Computed values

| Compound | Space group | Case | Method | Remark | Result |
|---|---|---|---|---|---|
| Ca2Co3Au | R-3m | -2% biaxial strain in the (10-10) plane | DFT (LDA) | - | average DOS within approximately ±0.2 eV of the Fermi level 0.899 states/eV per atom; spin polarisation near the Fermi level -56.14 %; largest atomic spin magnetic moment 1.327 μ_B |
| ZrCuGa₅ | #123 | - | DFT (LDA) | - | average DOS within approximately ±0.2 eV of the Fermi level 0.376 states/eV per atom |
| SrMgAu2Si2 | P-3m1 | - | optPBE-vdW | - | average DOS within approximately ±0.2 eV of the Fermi level 0.384 states/eV per atom |
| Ta₃Cr | #123 | biaxially strained by -1% in the (100) plane | DFT-HSE06 | - | average DOS within approximately ±0.2 eV of the Fermi level 0.863 states/eV per atom; average vF 5.118 10⁵ m/s; strain energy 2.880 meV atom⁻¹; average in-plane stress (tensile positive) -2.944 GPa |
| KSrPdAg | #38 | - | DFT (LDA) | - | average DOS within approximately ±0.2 eV of the Fermi level 0.324 states/eV per atom; average vF 3.858 10⁵ m/s |
| MgCu₂ZnGa₂ | #164 | - | DFT-HSE06 | - | average DOS within approximately ±0.2 eV of the Fermi level 0.241 states/eV per atom; elastic stiffness constant C11 156.0 GPa; elastic stiffness constant C12 68.18 GPa; elastic stiffness constant C13 49.72 GPa; elastic stiffness constant C33 64.64 GPa; elastic stiffness constant C44 -5.26 GPa |
| ZrIrCuAl | F-43m | - | HSE12s | - | average DOS within approximately ±0.2 eV of the Fermi level 0.631 states/eV per atom; average vF 3.957 10⁵ m/s; G_VRH 40.11 GPa; Young's modulus (Voigt–Reuss–Hill average) 111.9 GPa; elastic stiffness constant C11 220.9 GPa; elastic stiffness constant C12 156.2 GPa |
| BaHfRuAs₂ | #119 | - | DFT-PBEsol | - | average DOS within approximately ±0.2 eV of the Fermi level 0.526 states/eV per atom; Drude plasma energy ħω_p averaged over directions 3.400 eV; intraband plasma energy for polarisation parallel to the basal plane 3.985 eV; unscreened plasma frequency along c 1.709 eV; (ρλ)_avg over directions 19.58 10⁻¹⁶ Ω m²; resistivity–mean free path product in the basal plane 14.43 10⁻¹⁶ Ω m² |
| YZn₅ | #191 | - | DFT-r2SCAN | - | average DOS within approximately ±0.2 eV of the Fermi level 0.287 states/eV per atom; Drude plasma energy ħω_p averaged over directions 5.395 eV; intraband plasma energy for polarisation parallel to the basal plane 5.107 eV; unscreened plasma frequency along c 5.929 eV; (ρλ)_avg over directions 13.91 10⁻¹⁶ Ω m²; resistivity–mean free path product in the basal plane 14.56 10⁻¹⁶ Ω m² |
| Ba₂Zn₄Bi₃P | #21 | - | DFT-PBEsol | doubtful | average DOS within approximately ±0.2 eV of the Fermi level 0.236 states/eV per atom |
| Hf4LiCu | Cmmm | - | DFT-PBEsol | - | average DOS within approximately ±0.2 eV of the Fermi level 0.551 states/eV per atom; G_VRH 54.89 GPa; Young's modulus (Voigt–Reuss–Hill average) 139.6 GPa; Poisson's ratio (Voigt–Reuss–Hill average) 0.272; aggregate compressional wave velocity VP 3.862 km s⁻¹; transverse elastic wave velocity in the polycrystal 2.162 km s⁻¹ |
| Hg2Ge2Bi3As | C2 | - | DFT (LDA) | - | average DOS within approximately ±0.2 eV of the Fermi level 0.135 states/eV per atom |
| ZrNbV₄ | #216 | +1% strain applied along the [111] axis | DFT-r2SCAN | - | average DOS within approximately ±0.2 eV of the Fermi level 1.801 states/eV per atom; strain energy -0.099 meV atom⁻¹; uniaxial stress σ (positive in tension) -0.090 GPa |
| Ti₄TaCo₃ | #123 | - | DFT-PBEsol | - | average DOS within approximately ±0.2 eV of the Fermi level 1.024 states/eV per atom |
| HfTi₃CN | #38 | - | optB88-vdW | - | average DOS within approximately ±0.2 eV of the Fermi level 0.604 states/eV per atom |
| In₃AlTe₆ | #146 | - | HSE12s+SOC | - | average DOS within approximately ±0.2 eV of the Fermi level 0.072 states/eV per atom |